Calculated properties

| Compound | Space group | System | Functional | Result | experiment |
|---|---|---|---|---|---|
| Na3Au2 | R-3c | - | r2SCAN | magnetization M 0.0 μB per atom | - |
| FeScI | F-43m | no spin | r2SCAN | average volume per atom 18 A^3/atom | - |
| N8 Sc1 Si2 Ti4 | R-3m, No. 166 | - | r2SCAN | variation of reflectance R with polarisation at 555 nm 1 points | - |
| Y3Cu2Al7 | R-3m | - | r2SCAN | elastic shear modulus 72 GPa; Young's modulus 172 GPa | - |
| Au1 Cd2 Ga1 Te4 | I-42m, No. 121 | temperature: 300 | r²SCAN+rVV10 | lattice thermal conductivity along [001] at room temperature obtained by solving the BTE with r2SCAN force constants 0.56 W m-1 K-1 | - |
| rock-salt ScSe | Fm-3m | - | r2SCAN | lowest of the three principal plasma energies 6.01 eV; intermediate-to-maximum principal plasma frequency ratio 1; planar-surface α_s 36 %; daylight transmittance at a film thickness of 10 nm 80 %; plasmonic figure of merit −ε′/ε″ at 633 nm 1.52; reflectance R at λ = 633 nm 64 % | - |
| Ge3 Y1 | Cmcm, No. 63 | - | r²SCAN+rVV10 | B_0 83 GPa | - |
| F6 Fe2 Mg1 | Pnnm, No. 58 | - | r²SCAN+U | average volume per atom 12 A^3/atom | - |
| O5 Rb1 Sb1 Si1 | Pna2_1, No. 33 | - | r²SCAN, static, by perturbation theory | powder d_eff in the static limit 0.07 pm/V; static second-harmonic d coefficient for like polarizations in the most favorable direction 0.11 pm/V | - |
| In1 Rb1 Te2 | I4/mcm, No. 140 | - | HSE06 | average volume per atom 38 A^3/atom | - |
| As3 Cu1 Hg1 K2 Si1 | Pm, No. 6 | - | r²SCAN with independent particles and HSE06's gap, at long wavelengths | zero-frequency birefringence at the independent-particle level 1.716; n(0) (IPA) 3.20 | - |
| NF3·3HF | P1, No. 1 | - | the Bethe-Salpeter equation for an X-ray absorption spectrum (on r²SCAN's bands) | X-ray absorption cross section at the first maximum of the nitrogen K edge from the Bethe–Salpeter equation 25.15 Mb | - |
| As1 Co1 Te1 | Pmn2_1, No. 31 | - | r²SCAN+rVV10 | magnetization M 0.0 μB per atom | - |
| Fe1 Ge1 S1 | Pmn2_1, No. 31 | - | HSE06 | calculated minimum direct energy gap 1.48 eV | - |
| As1 Cu1 Se1 Te1 | P2_1/c, No. 14 | - | r2SCAN | ΔE_f -0.1 eV atom⁻¹ | - |
| As2 Cd1 Ge3 P4 Zn2 | Fdd2, No. 43 | - | a photodiode's simulation (drift-diffusion, with HSE06's gap and AMSET on r²SCAN's bands) | photodiode 3 dB bandwidth 32.97 GHz; η × f_3dB 32.42 GHz; saturation current density J_sat 4844.4 A/cm²; QE at 670 nm 98 % | - |
| Ba2YAlO5 | P21/m | (001) surface | r2SCAN | E_surf 1.2 J m⁻² | - |
| O2 S1 Sc2 | P-3m1, No. 164 | - | Meep, on r²SCAN with the gap of HSE06 | extinction ratio of the wire grid at 193 nm 35.0 dB; pass-axis transmittance of the wire grid at 193 nm 19 % | - |
| (211) chalcopyrite BeGeAs2 surface | - | - | r²SCAN+rVV10 | E_surf 1.2 J m⁻² | - |
| ordered W0.5Mo0.5I2 | Cmc2_1, No. 36 | - | r2SCAN | magnetization M 0.0 μB per atom | - |
| (010) C2 Mo1 Ti2 surface | C2/m, No. 12 | - | r2SCAN | E_surf 1.9 J m⁻² | - |
| In1 La3 O6 | Cmc2_1, No. 36 | - | Meep, on r²SCAN with the gap of HSE06 | WGP extinction ratio at λ = 193 nm 15.1 dB; wire-grid pass-axis transmission (193 nm) 37 % | - |
| C1 Si1 | P6_3, No. 173 | - | r2SCAN | elastic shear modulus 189 GPa; Young's modulus 442 GPa | C1 Si1 (phase not stated): shear modulus 187 GPa (ceramic), Young's modulus 450 GPa (bulk form) |
| B2 HfRu | Pm-3m | - | r2SCAN | magnetization M 0.0 μB per atom | - |